Computed values

amorphous SiO2 with 4.1 OH per nm², loss peak (mostly the symmetric C-H stretch of CH3 bonded to C) in the infrared difference spectrum (after less before, reacting groups only, field normal to the surface, 20 cm-1 line width) of the step O-H* + (O)2Hf(NEtMe)2* → (O)3Hf(NEtMe)* + HNEtMe (earlier: Hf(NEtMe)4 binds at O-H and loses NEtMe as HNEtMe, then the grafted group loses NEtMe as HNEtMe to another O-H), 1.5 nm² cell by r2SCAN+rVV10 (remark: such values missed their lab check in r2SCAN+rVV10; one small patch, and a learned potential made the glass; the product may have lower forms) -> harmonic frequency ω 2996 cm⁻¹